Simulation summary

formula	symmetry	case	theory	remark	Seebeck coefficient at 600 K (doping 1e+18 per cm³) [μV/K]	Seebeck coefficient at 600 K (doping 1e+19 per cm³) [μV/K]	Seebeck coefficient at 600 K (doping 1e+20 per cm³) [μV/K]	Seebeck coefficient at 600 K (doping 1e+21 per cm³) [μV/K]
BiF₇Ga₂O	Imm2	holes	HSE06 + SOC	-	786	588	390	190
AlB₁₄Li	Imma	electrons	HSE06 + SOC	-	-544	-347	-163	-44
BPt₂Y	P6₂22	electrons	r²SCAN + SOC	The undoped crystal's own electrons and holes change the coefficient by 10 μV/K or more up to 10²⁰ per cm³ at 300 K, up to 10²¹ at 600 K and up to 10²¹ at 900 K, and the second set's often at heavier doping and lower temperature too. Those values hang on the overlap, and on giving electrons and holes the same relaxation time. r2SCAN can close a real gap. HSE06 gives these bands no gap	-18	-18	-22	-47
GeK₂O₆U	P4₂/m	holes	HSE06 + SOC	The holes are so heavy that they may hop rather than move in bands, which the calculation assumes	753	555	357	164